DFT results

DFT-PBE gives B substituting for Al in Sc2AlN3 (space group Cmc21) (1 in 6) (remark: doubtful: it includes the strain energy of another functional's geometry) a substitution energy E<sub>sub</sub> of 1.85 eV.

SevenNet-l3i5 (machine-learned potential) predicts that the (11-20) surface of ScZn2Te3H (space group P-6m2) (7.8 Å film) has a surface energy γ of -0.17 J/m2.

DFT-PBE gives monoclinic Ni<sub>3</sub>In<sub>2</sub>Bi<sub>2</sub> (space group C2/m) a DOS within ~0.2 eV of E<sub>F</sub> of 0.524 states/eV per atom.

PBE+D3(BJ) predicts that a freestanding sheet of monoclinic ZrSnTe<sub>4</sub> (space group P2/m) (number of layers: 2) has an electron work function of 5.19 eV.

HSE03 gives a freestanding sheet of SnSSe (remark: doubtful) an electron affinity of 5.33 eV.

DFT-r2SCAN predicts that a substitutional Pd impurity at the Pt site (PdPt) in hexagonal NaPt<sub>3</sub>B (space group P6/mmm) (1 of 18 replaced) has a substitution energy E<sub>sub</sub> of 0.23 eV.

DFT-r2SCAN gives a substitutional Nb impurity at the Ti site (NbTi) (next to 6 Al and 8 Ti) in monoclinic Ti<sub>4</sub>MoAl<sub>3</sub> (space group Cm) (with 25% niobium and -3% equibiaxial strain parallel to (100) in the ordered crystal's frame) a DOS within ~0.4 eV of E<sub>F</sub> of 0.810 states/eV per atom.

DFT (LDA) gives a neutral Li interstitial (Li<sub>i</sub>) in trigonal Mo<sub>4</sub>S<sub>4</sub>SeTe<sub>3</sub> (space group P3m1) (36-atom cell, μ<sub>i</sub> = μ<sub>i</sub>(pure element)) (remark: doubtful: it includes the strain energy of another functional's geometry) a formation enthalpy of -1.39 eV.

DFT-PBEsol gives the (100) facet of monoclinic GeSi<sub>3</sub> (space group C2/m) (18.9-Å-thick slab passivated with hydrogen) an electron affinity of 3.91 eV.

MACE-MPA-0 (machine-learned potential) gives a substitutional Zn impurity at the Au site (ZnAu) in L12 AuAg<sub>3</sub> (1 of 8 replaced) a substitution energy E<sub>sub</sub> of 0.08 eV.

DFT-PBEsol predicts that a neutral Zr vacancy (VZr) in rhombohedral ZnZrO<sub>3</sub> (space group R3c) (supercell of 40 atoms) has an average outward displacement of the defect's nearest neighbors of 0.201 Å and a greatest distance moved by any host atom of 0.463 Å.

PBE+D3 predicts that a substitutional Bi impurity at the Se site (BiSe) in hexagonal In<sub>2</sub>SeS (space group P-6m2) (1 of 8 replaced) (remark: doubtful: the moment doesn't fit the electron count, so bands are partly filled on this k-mesh) has a total spin moment per cell of 0.556 μB and a maximum atom-resolved spin moment of 0.230 μB.

DFT-PBEsol predicts that the (10-10) surface of Sn3SeTe2 (space group P-3m1) (7.6 Å film) has an average nearest-neighbor distance of 2.873 Å, a separation of the film's two opposite outermost atomic planes of 7.105 Å and a shortest nearest-neighbor distance of 2.776 Å.

DFT-PBE predicts that a neutral O interstitial (O<sub>i</sub>) in tetragonal K<sub>2</sub>TaNbO<sub>6</sub> (space group P4/mmm) (30-atom cell, μ<sub>i</sub> = μ<sub>i</sub>(pure element)) (remark: doubtful: it includes the strain energy of another functional's geometry) has a formation enthalpy of 4.77 eV.

HSE06@PBE gives the (11-20) facet of A-type Y<sub>2</sub>O<sub>3</sub> (thickness t = 3.7 Å) an electron affinity of 1.58 eV. In experiments on Y2O3 (Ia-3), the electron affinity is 1.84 eV.

DFT-PBE gives rhombohedral GeP<sub>3</sub> (space group R-3m) a DOS within ~0.4 eV of E<sub>F</sub> of 0.209 states/eV per atom.